DFT results

Task: estimate the DFT-r2SCAN result for Nb8V2Mo (C2/m).
Answer: volume per atom 17.1 Å^3/atom